Computed values

crystal	system	theory	remark	result
substitutional Cl on the O site in amorphous In-Zn-O (In:Zn = 5:1)	site-averaged value	DD-PBE0	a learned potential made the glass; not checked against measurements; a lower hop is often missed; one hop doesn't show how mobile it is	lowest barrier to a single site-to-site hop of Cl, q = +1 1.98 eV
oxygen vacancy in amorphous In–Al–O (In:Al = 2:1)	site-averaged value	HISS	a learned potential made the glass; not checked against measurements	lowest single-step vacancy migration energy, charge state +2 0.63 eV
H_i in a-In-Ga-Mg-O (In:Ga:Mg = 1:1:1)	4-site average, 2 In around the site	HSE06	a learned potential made the glass; not checked against measurements; in r2SCAN it would probably ionise first at some sites	lowest elementary-step migration energy of metal-bound H to another metal, charge -1 0.88 eV
interstitial H in amorphous In-Sn-Zn oxide (In:Sn:Zn = 3:1:2)	mean over sites	HISS	a learned potential made the glass; not checked against measurements; in r2SCAN it would probably ionise first at some sites; a larger cell would probably lower r2SCAN's barrier at some sites	lowest elementary-step migration energy of metal-bound H to another metal, charge -1 0.92 eV
an O vacancy in amorphous In-Si oxide (In:Si = 5:1)	mean over sites	HSE06 (relaxed in HSE06)	a learned potential made the glass; not checked against measurements	lowest single-step vacancy migration energy, charge state +2 0.71 eV
a-In2O3 with interstitial O	mean over 6 sites with 3 In around the defect's anion	HSE06	a learned potential made the glass; not checked against measurements; it may sooner change its charge at most sites; a lower hop is often missed	lowest single-hop barrier (charge -2, the spare oxide ion moves on) 0.69 eV
an O vacancy holding one H in amorphous Sn-Zn oxide (Sn:Zn = 1:1)	mean over sites	HSE06	a learned potential made the glass; not checked against measurements; in r2SCAN it would probably ionise first at some sites	smallest single-jump barrier for metal-bonded H to form a hydroxyl group, charge state +1 0.94 eV
interstitial H in amorphous In-Sn-O with an In/Sn atomic ratio of 5/1	averaged across 3 hydroxyl sites whose O is coordinated to 2 In and 1 Sn	HSE06	a learned potential made the glass; not checked against measurements	lowest single-hop oxygen-to-oxygen proton migration barrier, charge +1 0.55 eV
F on O's site in amorphous In-Zn oxide (In:Zn = 1:2)	mean over sites	HSE06	a learned potential made the glass; not checked against measurements; a lower hop is often missed; one hop doesn't show how mobile it is	lowest barrier to a single site-to-site hop of F, q = +1 1.19 eV
interstitial H in amorphous In-Sb oxide (In:Sb = 5:1)	mean over 5 sites with 1 In + 1 Sb around the hydroxyl's O	HSE06	a learned potential made the glass; not checked against measurements	lowest single-hop oxygen-to-oxygen proton migration barrier, charge +1 0.72 eV
oxygen vacancy (V_O) in amorphous indium gallium zinc oxide with In:Ga:Zn = 1:4:1	site-averaged value	r2SCAN	a learned potential made the glass; not checked against measurements	lowest single-step vacancy migration energy, charge state +2 0.65 eV
molecular O2 interstitial defect in amorphous GaZnO (Ga/Zn = 5/1)	averaged over sites lining the voids	r2SCAN	a learned potential made the glass; not checked against measurements; it may sooner change its charge at most sites; a lower hop is often missed; one hop doesn't show how mobile it is	lowest Em (single O2 hop, q = 0) 1.71 eV
O_i in a-In-Ga-Zn-O (In:Ga:Zn = 1:1:4)	site-averaged value	r2SCAN	a learned potential made the glass; not checked against measurements; it may sooner change its charge at some sites; a lower hop is often missed	lowest single-hop barrier (charge -2, the spare oxide ion moves on) 0.70 eV
substitutional fluorine impurity (F_O) in amorphous In-Ga-Zn-O of composition In:Ga:Zn = 2:2:1	site-averaged value	HSE06	a learned potential made the glass; not checked against measurements; a lower hop is often missed; one hop doesn't show how mobile it is	lowest barrier to a single site-to-site hop of F, q = +1 1.66 eV
molecular N2 interstitial defect in amorphous GaZnO (Ga/Zn = 1/2)	averaged over sites lining the voids	HSE06 (relaxed in HSE06)	a learned potential made the glass; not checked against measurements; a lower hop is often missed; one hop doesn't show how mobile it is	lowest Em (single N2 hop, q = 0) 1.62 eV
interstitial H in amorphous In-Sn-O with an In/Sn atomic ratio of 9/1	averaged across 4 hydroxyl sites whose O is coordinated to 2 In and 1 Sn	HSE06	a learned potential made the glass; not checked against measurements	lowest single-hop oxygen-to-oxygen proton migration barrier, charge +1 0.61 eV
interstitial H in amorphous In-W-O with an In/W atomic ratio of 5/1	site-averaged value	DD-PBE0	a learned potential made the glass; not checked against measurements	lowest single-hop oxygen-to-oxygen proton migration barrier, charge +1 0.81 eV